Si (Fd-3m), Si primary knock-on atom (PKA), bonded to 4 Si, 144-atom cell at 0 K, kicked along [-1 -0.52 -0.09], 43° from pointing at a bonded neighbour, on a line that passes 1.2 Å from the Si atom 3.7 Å ahead by r2SCAN molecular dynamics -> maximum displacement of the primary knock-on atom after a recoil of 20.6 eV 3.14 Å, maximum displacement of the primary knock-on atom after a recoil of 24.8 eV 3.22 Å, maximum displacement of the primary knock-on atom after a recoil of 29.7 eV 4.29 Å, maximum displacement of the primary knock-on atom after a recoil of 32.6 eV 4.49 Å, maximum displacement of the primary knock-on atom after a recoil of 35.7 eV 4.76 Å